Calculated properties

Crystal	System	Functional	Remark	O K-edge σ<sub>abs</sub> at peak 1 of 3 [Mb]	σ<sub>abs</sub> at O K-edge peak 2 of 3 [Mb]	O K-edge XANES peak cross-section (peak 3 of 3) [Mb]
InGaZnO<sub>4</sub> (amorphous, low density, 4.75 g/cm³)	O atom (of a hydroxyl; neighbours In at 2.23 Å (which has 5 O), In at 2.26 Å (5 O), Zn at 2.37 Å (4 O); H at 0.966 Å; 0.97 Å from the defect) at interstitial H (charge +1; as a hydroxyl; nearest metals In at 2.7 Å, In at 2.8 Å, Zn at 2.9 Å, In at 3.2 Å and In at 3.6 Å), smeared by 1 eV, energy axis anchored to the peak position measured for ZnO	r²SCAN with a full core hole	not checked against measurements; a learned potential made the glass; includes a lasting rearrangement of the glass	1.67	0.68	0.67